First-principles data

At the spin-polarized r²SCAN+rVV10 on geometries relaxed without spin level, a wurtzite Al0.67Sc0.33N(0001) capacitor with short-circuited Pt(111) electrodes (8 cation planes thick, ordered alloy with zigzag chains of the rarer cation, fcc Pt strained to fit the film, abrupt single-domain model, polarized from bottom to top, with one added N atom in the layer of cation plane 3 from the bottom, one per 55 Å², neutral cell) (remark: not checked against measurements) shows a formation energy of the added N (relative to N2 at 0 K, uncorrected) of 2.88 eV.

According to DFT-r2SCAN, Cd migration by the vacancy mechanism in Ni2Si (space group Pnma) (on Ni's site, paired with a vacancy of Ni, axes b < a < c, rich limits set by the pure elements or spontaneous vacancies, ignoring other compounds) (remark: this method missed its lab check; diffusion in real samples may be far faster) has an activation energy of diffusion with equilibrium vacancies (Ni-rich) of 2.22 eV and an activation energy of diffusion with equilibrium vacancies (Si-rich) of 1.43 eV.

According to DD-PBE0 on HSE06 geometries, a Ni(Ti) center in anatase (TiO2) (charge +2, spin 1, about C2 symmetry, nucleus: O with 3 Ti at 1.92 to 1.99 Å, 2.75 Å from the atom with the most spin, mean of 2 alike) (remark: a lower, rearranged state exists) has an isotropic ¹⁷O hyperfine coupling a of -3.28 MHz, an axial ¹⁷O hyperfine coupling b (A∥ = a + 2b) of -3.35 MHz, a quadrupole coupling eQVzz/h of ¹⁷O of -1.18 MHz and a net spin on the atom (in its Voronoi cell) of 0.037 electrons.

According to r²SCAN-D4//ωB97X-D3(BJ), the gas-phase dissociative electron attachment e⁻ + SbMe2(NHtBu) → SbMe(NHtBu) + CH3⁻ (remark: not checked against measurements) has a thermochemical threshold energy at 0 K of 2.33 eV.

According to DFT-PBEsol, the band of the symmetric Ru-C stretch of CH bonded to two C and Ru (one mode per cell) at the reacting site before the step O-Ru(C5H5)* + HCOOH → O-Ru(O2CH)* + CpH (earlier: RuCp2 binds at O-H and loses Cp as CpH) on OH-terminated α-cristobalite SiO2(101) with 4.9 single Si-OH groups per nm² (1.6 nm² cell) has a mean length of the stretching bonds of 2.103 Å.

According to DFT-r2SCAN, an Al(i) center in AlN (charge +3, Cs symmetry, atom: the defect's Al, with 5 N and 5 Al as neighbours) has a single-atom (Einstein) wavenumber (stiffest axis, with all other atoms held) of 524 cm-1, a single-atom (Einstein) wavenumber (middle axis, with all other atoms held) of 416 cm-1 and a single-atom (Einstein) wavenumber (softest axis, with all other atoms held) of 401 cm-1.

At the r²SCAN+rVV10//rev-vdW-DF2 level, the reaction chd* → cyclo[CH2CHCHCHCHCH]* + H* on Mo(110) precovered with 1.7 PhEt per nm² (1.75 nm² cell, PhEt: ethylbenzene, chd: 1,3-cyclohexadiene) (remark: the same calculation in rev-vdW-DF2 missed its lab check on clean surfaces' barriers; the layer rearranges into a higher form than its reference, and a lower one may exist; the search may have missed a lower arrangement of the layer) shows an activation barrier from the adsorbed reactant of 0.35 eV.

At the DFT-r2SCAN level, wurtzite BeO with Mg on 8.33% of the cation sites (stress-free, one quasi-random Be44Mg4O48 cell, uniform polarization reversal through the layered hexagonal structure) shows a spontaneous polarization (half the charge switched along c) of 117.2 μC/cm².

According to DFT-HSE06, an O atom (bonded to 1 Si at 1.62 Å, 1 Ga at 2.16 Å and 1 In at 2.18 Å; bonded to the added Si; 2.5 Å into the amorphous InGa3Zn2O8 from the interface) at Si on Ga's site with added H (charge +2; 1.8 Å into the amorphous InGa3Zn2O8 from the interface) in a stack of HfO2 on InGa3Zn2O8 (both amorphous) (remark: one small model of the interface; includes a wider rearrangement of the stack) has an intrinsic-atomic-orbital (IAO) charge of O (ground state) of -0.87 e.

At the r²SCAN on HSE06 geometries level, the (Zr(Ga) + Ca(Ga)) complex in monoclinic Ga2O3 (charge +1, spin 1/2, on the Ga site with 6 O at a mean 2.00 Å and the Ga site with 6 O at a mean 2.00 Å, about C1 symmetry, nucleus: O with 2 Ga at 1.91 to 2.07 Å and 1 Ca at 2.29 Å, with the most spin) shows a quadrupole coupling eQVzz/h of ¹⁷O of -11.3 MHz and a net spin on the atom (in its Voronoi cell) of 0.707 electrons.

According to HSE06 on r²SCAN geometries, an O atom (bonded to 2 In and 1 Zn; 3.71 Å from the defect) at interstitial H (charge +1; as a hydroxyl; nearest metals In at 2.7 Å, In at 2.8 Å, In at 3.0 Å, Ga at 3.2 Å and Ga at 3.3 Å) in low-density non-crystalline InGaZnO4 (mass density 5.53 g/cm³) (remark: such values missed their lab check; a learned potential made the glass; includes a lasting rearrangement of the glass) has a quadrupole coupling C_Q of ¹⁷O of 5.66 MHz.

At the LC-ωPBE-D3(BJ)/SMD//B3LYP-D4 level, the wet-etch step in which aqueous OH⁻ breaks the Al-As bond of the AlAs cluster model Al(OH)2(H2O)-AsH2 (3 further explicit waters, etchant at 1 mol/L, hydrolysis) (remark: this method missed its lab check; the change with temperature is unreliable; the metal has fewer neighbors than in many solids, so may react far more easily than its film; the metal may hold too few waters; ωB97M-V's barriers on metals are below measured ones) shows a log10 of the Eyring rate per bond in s⁻¹ (80 °C, 1 mol/L of etchant) of 8.7.

According to r²SCAN on r²SCAN+rVV10 geometries, an unsupported 6-cation-layer ZrO2 (100) slab cleaved from the centrosymmetric orthorhombic Pbcn phase (indexed on a 5.0 × 5.6 × 5.2 Å cell, with 1 × (O replaced by 2 F) on each face per 29 Å² cell) (remark: not checked against measurements) has an energy of the crystal that it was cut from relative to the bulk monoclinic (P21/c) phase of 125.9 meV per cation.

At the BEEF-vdW on rescaled rev-vdW-DF2 geometries level, one rhodium atom incorporated on the nickel sublattice of NiAl at 4.3 Å below the aluminum-terminated (100) face (remark: the same calculation in rev-vdW-DF2 missed its lab check on pure metals; the clean slab may be magnetic) shows a substitution energy (Rh taken from solid Rh, Ni returned to ferromagnetic solid Ni) of -0.66 eV.

According to r²SCAN+rVV10//rev-vdW-DF2, RhCl(PF3)2* → RhCl(PF3)* + PF3* on CO-precovered Rh(111) (7.6 CO/nm²) (1.57 nm² cell) (remark: the same calculation in rev-vdW-DF2 missed its lab check on clean surfaces' barriers; the barrier may be too high, as the path starts above the reactants' lowest state; an earlier saddle may be higher; the slab's lower magnetic state isn't used) has an activation barrier from the adsorbed reactant of 0.33 eV, an energy of the transition state relative to the gas-phase reactant of -2.80 eV and an energy of the transition state less that on the clean surface, both relative to the gas of 0.87 eV.

According to harmonic transition-state theory on RPBE//rev-vdW-DF2, the H-transfer step from adsorbed CH3CH2CH3 to the Pt(111) surface, CH3CH2CH3* → CH3CH2CH2* + H* (remark: the reactant is unbound in this method, so this means little) has a log10 of the forward rate constant in s⁻¹ (200 °C) of 3.6, a log10 of the forward rate constant in s⁻¹ (300 °C) of 5.1 and a log10 of the forward rate constant in s⁻¹ (400 °C) of 6.2.

According to BEEF-vdW on rescaled rev-vdW-DF2 geometries, Al/Ru-terminated RuAl(110) with one Ru atom 2.1 Å below the surface replaced by Zr (remark: the same calculation in rev-vdW-DF2 missed its lab check on pure metals) has a substitution energy (Zr taken from solid Zr, Ru returned to solid Ru) of -0.48 eV and a segregation energy (from the like site 4.2 Å deep, negative if this site is favored) of -0.83 eV.

At the PBEsol ΔSCF on r²SCAN+rVV10 geometries level, a surface O atom (bonded to 2 Sn, and to Zn of the adsorbate; 0.7 Å below the adsorbate-free surface's top heavy atom; one of 2 alike) beside the adsorbed product of the step O-H* + O-ZnEt* → (O)2Zn* + C2H6 (earlier: ZnEt2 binds at O-H and loses Et as C2H6) on hydroxylated rutile-phase SnO2(110) with 4.7 on-top OH and 4.7 bridging OH per square nanometre (coverage 0.78 per nm²) (remark: its lab check passed, but had no case like this; the product may have lower forms) shows a core-level O 1s binding energy (from the vacuum level of the adsorbate-free surface, calibrated to one measured line) of 535.46 eV and a core-level O 1s binding-energy shift (relative to the substrate's own line) of -0.48 eV.

At the DFT-r2SCAN level, AlP (space group F-43m) doped with 7.6×10²⁰ cm⁻³ Si occupying 3.12% of the P sublattice (periodic array of neutral dopants, at the undoped r2SCAN lattice, site symmetry -43m, no spin-orbit coupling) (remark: not checked against measurements; another form is close in energy, and other methods may prefer it; its carriers are neither clearly free nor bound; the valence band edge is ill-defined) shows a calculated mean energy of the minority-spin impurity band in the gap (above the valence band edge) of 0.24 eV, a calculated bottom of the minority-spin impurity band in the gap (above the valence band edge) of 0.10 eV, a calculated top of the minority-spin impurity band in the gap (above the valence band edge) of 0.36 eV, a filling of the minority-spin impurity band in the gap of 53 %, a share on Si of the minority-spin impurity band in the gap of 22 % and a share on Si's neighbors of the minority-spin impurity band in the gap of 16 %.

According to PBEsol on HSE06 geometries, an O vacancy with added H and F (charge +2; 0.9 Å into the amorphous InGaZnO4 from the interface; nearest its centre are F at 1.1 Å, Si at 1.7 Å and O at 1.9 Å) in a stack of simulation model 2 of a non-crystalline SiO2 layer over non-crystalline InGaZnO4 (remark: atoms' shifts narrowly missed their lab check; one small model of the interface) has an initial-state O 1s binding-energy shift caused by the defect (one atom 3.1 Å from the defect's centre, the 2nd highest in value of 3 sorts there) of 0.59 eV, an initial-state O 1s binding-energy shift caused by the defect (one atom 3.1 Å from the defect's centre, the highest in value of 3 sorts there) of 0.68 eV, an initial-state O 1s binding-energy shift caused by the defect (one atom 3.2 Å from the defect's centre) of 1.00 eV, an initial-state O 1s binding-energy shift caused by the defect (one atom 3.4 Å from the defect's centre, the lower in value of 2 sorts there) of 0.47 eV, an initial-state O 1s binding-energy shift caused by the defect (mean over 2 atoms 3.4 Å from the defect's centre, the higher in value of 2 sorts there) of 0.60 eV and an initial-state In 3d binding-energy shift caused by the defect (one atom 3.4 Å from the defect's centre) of 0.59 eV.

According to rev-vdW-DF2//r²SCAN+rVV10, the reaction H(g) → H(surface) on rearranged form of bare β-Si3N4(0001), after adsorbing 12.0 H per nm² (1.50 nm² cell) (remark: not checked against measurements; a rebuilt layer, which a real surface needn't reach; its edge-sharing tetrahedra may be unusually reactive) has a mean reaction energy (from zero up to this coverage) of -3.60 eV.

At the RPBE on r²SCAN+rVV10 geometries level, a short-circuited TiN(111)/Hf0.5Zr0.5O2(001)/TiN(111) capacitor with a polar Pca2_1 film and Ti-terminated electrodes (8 cation planes thick, ordered alloy, rock-salt TiN strained to fit the film, single domain, polarization counted from cubic fluorite, with Sn in place of all the outermost cations at its top interface, polarized toward the top interface) (remark: the same calculation in HSE06 missed its lab check; an interface reacted) shows an electron barrier (interface that the polarization points away from) of 0.89 eV, an electron barrier (interface that the polarization points toward) of 1.64 eV, a hole barrier (interface that the polarization points away from) of 3.30 eV and a hole barrier (interface that the polarization points toward) of 2.56 eV.

At the PBEsol on r²SCAN+rVV10 geometries level, the short-circuited TiN(111)/wz-AlN(0001)/TiN(111) heterostructure with each electrode terminated by its Ti plane (8 cation planes thick, rock-salt TiN strained to fit the film, abrupt single-domain model, with 1/3 N added for each outermost cation at its top interface, polarized away from the top interface) (remark: not checked against measurements; sensitive to spin in the reference capacitor) shows a shift of the top interface's electron barrier from the stoichiometric interface's of 0.71 eV.

According to HSE06-D3(BJ)//r²SCAN+rVV10, the reaction SiCl3* + H* → SiCl2* + HCl(g) (elimination from an adsorbed fragment; the group's Cl leaves with the other site's H, and its Si atom bonds to that site) at two neighbouring rebonded atoms at a step's foot (Si-SiCl3 and Si-H) on otherwise H-passivated Si(001)-2×1 surface with rebonded SB steps (4.73 nm² cell) (remark: not checked against measurements) has a reaction energy (to the separated products) of 2.03 eV.